DFT results

the gas-phase dissociative ionization e⁻ + RuCl2Br → RuClBr + Cl⁺ + 2 e⁻ | r²SCAN-D4//ωB97X-D3(BJ) (remark: not checked against measurements) | thermodynamic energy threshold E_thr at 0 K: 15.90 eV
gas-phase electron-impact dissociative ionization e + GeF(OH)2 → Ge(OH)2⁺ + F + 2e | PBE0-D3(BJ)//ωB97X-D3(BJ) (remark: not checked against measurements) | thermodynamic energy threshold E_thr at 0 K: 12.69 eV
dissociative electron attachment to gas-phase CoO(OH) forming OH⁻ and CoO | B2GP-PLYP-D3(BJ)//ωB97X-D3(BJ) (remark: not checked against measurements; spin-contaminated) | thermodynamic energy threshold E_thr at 0 K: 2.83 eV
gas-phase dissociative ionization e⁻ + ZnEt(NH2) → ZnEt⁺ + NH2 + 2 e⁻ | CCSD(T)//ωB97X-D3(BJ) (remark: not checked against measurements) | thermodynamic energy threshold E_thr at 0 K: 10.65 eV
dissociative electron ionisation of an isolated ZnCl2(NH3) molecule giving neutral ZnCl(NH3), Cl⁺ and 2 outgoing electrons | B2GP-PLYP-D3(BJ)//ωB97X-D3(BJ) (remark: not checked against measurements) | thermodynamic energy threshold E_thr at 0 K: 17.48 eV
the gas-phase ion-pair formation e⁻ + CF2Cl → CFCl⁺ + F⁻ + e⁻ | r²SCAN-D4//ωB97X-D3(BJ) (remark: not checked against measurements) | thermodynamic energy threshold E_thr at 0 K: 10.79 eV
gas-phase dissociative electron attachment e⁻ + InCl2(dmae) → InCl2⁻ + dmae, dmae: 2-dimethylaminoethoxo | ωB97M-V//ωB97X-D3(BJ) (remark: not checked against measurements) | thermodynamic energy threshold E_thr at 0 K: 0.71 eV
gas-phase ion-pair formation e⁻ + WO(NMe2)2 → WO(NMe2)⁺ + NMe2⁻ + e⁻ | r²SCAN-D4//ωB97X-D3(BJ) (remark: not checked against measurements; a ground state's spin is unsure) | thermodynamic energy threshold E_thr at 0 K: 10.69 eV